Calculated properties

V6IrAu (#200), Ir_Au^{×}, 32-atom supercell, referenced to the pure elements | LDA (remark: doubtful: it includes the strain energy of another functional's geometry) | E_form -1.54 eV
Ti5MoSe8 (#1), pair in the far arrangement | PBEsol | mean density of states in a window of roughly ±0.4 eV centred on EF 0.547 states/eV per atom | defect pairing energy (negative when pairing is favourable) -0.097 eV
MnCoPt2Ni2 (#10), (001) slab, 6.3 Å thick film | HSE06 | net magnetization 1.47 Bohr magnetons per atom
zinc monoxide (#216), Pd_Zn, site fraction 1/16 | r²SCAN+rVV10 | substitution energy E_sub 4.57 eV
IrBiO4 (P-1), neutral Ir-on-Bi antisite, 36-atom cell | r2SCAN | mean density of states in a window of roughly ±0.4 eV centred on EF 0.511 states/eV per atom
calcium zirconium trioxide, slab model of the (010) surface, slab thickness of about 10 Å, surface indexed in the ordered cell | HSE06 | ionisation energy 3.92 eV
Mg2PdSn2 (#141) | N12 | formation enthalpy -0.38 eV atom⁻¹
MnNi3 (#194), (0001) slab, 4.0 Å thick film | PBEsol+SOC (remark: doubtful) | mean density of states in a window of roughly ±0.2 eV centred on EF 1.096 states/eV per atom
ordered Sc0.375Ga0.125Al0.5N (#8), Sc_i^{×}, 32-atom supercell, referenced to the pure elements | HSE06 (remark: doubtful: it includes the strain energy of another functional's geometry) | E_form 5.47 eV
SrIn2Bi (Pmmn), (100) surface, 7.3 Å film | PBEsol | computed energy band gap 0.00 eV
Al6C3N2 (#166), W_Al (next to 1 N), site fraction 1/24 | HSE06 (remark: doubtful: the k-mesh, or the interpolation on it, may be too coarse) | M_tot per cell 0.002 μ_B | maximum local spin moment 0.003 μ_B
RbNiInCl6 (#149), (11-20) slab, 9.5 Å thick film | r²SCAN+rVV10 | maximum local spin moment 1.629 μ_B
KTaO3 (Pm-3m) | LDA | GH 139.5 GPa | VRH Young's modulus 346.1 GPa | VRH Poisson's ratio 0.241 | vL (polycrystal) 7.514 km/s | aggregate shear-wave velocity VS 4.392 km/s | Debye temperature ΘD from the average sound velocity 628.0 K [experiment: shear modulus = 124 GPa, Young's modulus = 316 GPa, Poisson's ratio = 0.27, Debye temperature = 311 K (single crystal)]
SrRuGe3 (#107), (100) slab, 11.1 Å thick film | HSE06 | computed energy band gap 0.00 eV
La5Cu4P4O4Cl2 (#139) | vdW-DF3-opt1 | mean density of states in a window of roughly ±0.4 eV centred on EF 0.172 states/eV per atom
Sc4STe5 (C2/m), (100) surface, 8.4 Å film | HSE03 (remark: doubtful: it includes the strain energy of another functional's geometry) | specific surface energy 0.20 J/m^2